crystal	symmetry	system	theory	remark	result	expt.
monoclinic Sn₂GaRbO₆	C2/m	-	r2SCAN	-	formation energy -1.91 eV/atom	-
orthorhombic AlPd₂Sr₂	Fdd2	-	r2SCAN	-	share of sunlight that a flat surface absorbs 39 %; plasmonic quality −ε1/ε2 at 350 nm 0.21; reflectance at 350 nm 39 %; transmittance of daylight through a film 10 nm thick 42 %; contrast of the reflectance between polarisations at 350 nm 14 points; ratio of the second-greatest to the greatest of the three principal plasma energies 0.78	-
KTl3PbS3	Cc	-	r2SCAN	-	volume 28.7 Å³/atom	-
CaLa2Se4	I-42d	-	r2SCAN+rVV10	-	largest Brillouin figure n⁷p²/ρv 775 10⁻⁹ m² s/kg; change of the mean refractive index with pressure 15.68 10⁻³ per GPa; largest stress-optic coefficient 11.99 per TPa; largest acousto-optic figure of merit for longitudinal sound 21.91 10⁻¹⁵ s³/kg	-
tetragonal Os₂BaP₂	I4/mmm	-	optB86b-vdW	-	formation energy -0.69 eV/atom	-
cubic yttrium hexaboride	Pm-3m	-	r2SCAN	-	volume 9.8 Å³/atom	-
cubic Cd₂LuLa	Fm-3m	-	r2SCAN	-	volume 27.5 Å³/atom	-
rhombohedral TlBS₂	R-3m	-	r2SCAN+rVV10	-	calculated band gap 2.01 eV	-
orthorhombic antimony oxybromide	Pcca	-	r2SCAN with independent particles and HSE06's gap, where absorption reaches 1 per μm	0.55 eV above the gap	photon energy at which absorption reaches 1 per μm 3.92 eV	-
Lu4RhI5	C2/m	-	r2SCAN+rVV10	-	plasmonic quality −ε1/ε2 at 633 nm 0.00; reflectance at 633 nm 24 %; transmittance of daylight through a film 10 nm thick 64 %; contrast of the reflectance between polarisations at 633 nm 10 points; mean ε2 of the transitions between bands from 800 to 2500 nm 2.9; mean absorption of a small sphere in water from 700 to 1350 nm 4.8 μm² per μm³	-
monoclinic Ge₂SiSe₄	Pc	-	r2SCAN	-	holes' distance to the next band at their edge 0.96 eV; electrons' least distance to the next band, among the states near their edge 0.01 eV; holes' least distance to the next band, among the states near their edge 0.64 eV; distance from the electrons' edge to the other spin's 0.00 eV; distance from the holes' edge to the other spin's 0.00 eV; mean mass of the heavier carrier 0.86 mₑ	-
monoclinic lanthanum tantalate	P2₁/c	-	HSE06	-	calculated least direct gap 5.17 eV	-
RaNbO3	R-3m	-	r2SCAN	-	formation energy -2.95 eV/atom	-
Heusler Pd₂MgSb	-	-	PBE	-	formation energy -0.59 eV/atom	-
ScNi2Si3	I4/mmm	-	r2SCAN	the magnetic order is undecided	lead of parallel spins over the best other order 0.0 meV per magnetic atom	-
monoclinic ScTeBr	P2₁/m	-	r2SCAN+D4	-	density-of-states mass of the electrons 1.73 mₑ; electrons' least distance to the next band, among the states near their edge 0.00 eV; electron mass in the lightest direction 0.51 mₑ; electron mass in the heaviest direction 2.10 mₑ; electrons' distance to the next band at their edge 0.01 eV; density-of-states mass of the holes 1.15 mₑ	-
Sr2OBr2	Ibam	-	DD-r2SCANH with spin-orbit coupling	-	excess of the least direct gap over the band gap by DD-r2SCANH 0.00 eV	-
monoclinic Sn₂Rb₂O₃	C2/c	-	HSE06	-	calculated least direct gap 1.74 eV	-
SiBr2	Cmcm	-	r2SCAN+D4	-	density 3.10 g/cm³	-
orthorhombic AlMgRbF₆	Imma	-	r2SCAN	-	formation energy -3.73 eV/atom	-
monoclinic Ga₂CaSiO₆	C2	-	r2SCAN	-	density 4.52 g/cm³; energy above competing phases 14 meV/atom; cohesive energy 5.63 eV/atom	-
LuAlGeO5	Pbam	-	r2SCAN, averaged at 300 K	-	mean hole mass 6.65 mₑ	-
rhombohedral Be₂Li₃GeSi	R3m	-	r2SCAN	-	formation energy -0.14 eV/atom	-
Bi2TeS2	R-3m	-	r2SCAN+D3	-	magnetic moment 0.00 μB/atom	-
Rb2LiAlH6	R-3m	-	r2SCAN+rVV10	-	magnetic moment 0.00 μB/atom	-
triclinic Y₂SiO₄CN₂	P-1	-	r2SCAN+rVV10	-	calculated least direct gap 4.56 eV	-
hexagonal ZnCu₂S₃	P6₃/mmc	-	r2SCAN	-	density 4.54 g/cm³; energy above competing phases 195 meV/atom; cohesive energy 3.35 eV/atom; states at Fermi level 0.16 per eV per atom	-
trigonal KSbTeO₆	P312	temperature: 300	r2SCAN	-	lattice thermal conductivity in its best direction at 300 K by the Boltzmann equation in r2SCAN 11.84 W/(m K); lattice thermal conductivity in r2SCAN at 300 K in the worst direction 1.21 W/(m K); ratio of the lattice thermal conductivity in r2SCAN at 300 K in the best direction to that in the worst 9.8; mean lattice thermal conductivity with one isotope of each element at 300 K by the Boltzmann equation in r2SCAN 8.41 W/(m K); mean width of the phonons, as a share of their frequency, in r2SCAN at 300 K 1.3 %; share of the lattice thermal conductivity that is tunnelling between modes at 300 K by the Boltzmann equation in r2SCAN 2 %	-
tetragonal Zn₂CsAs₂	I4/mmm	-	PBEsol	-	magnetic moment 0.00 μB/atom	-
Lu2Pd6BH	Fm-3m	-	r2SCAN	-	density 11.42 g/cm³; energy above competing phases 80 meV/atom; cohesive energy 4.90 eV/atom; states at Fermi level 0.42 per eV per atom	-
cotunnite-type thoria	-	-	r2SCAN	-	formation energy -4.06 eV/atom	ThO2 (fluorite, Fm-3m): formation enthalpy -1226.4 kJ/mol (298 K, combustion calorimetry)
MgS2	Pnnm	-	r2SCAN	-	density 2.51 g/cm³; energy above competing phases 43 meV/atom	-